Computed values

Q: What does r²SCAN give for the 197Au Mössbauer spectrum of YAu2Zn9 [I41/amd]?
A: The Au Mössbauer ΔEQ is 1.27 mm/s, the principal component of the electric field gradient at the gold site is 11.6 ×10²¹ V/m² and the EFG asymmetry parameter η at the Au site is 0.45.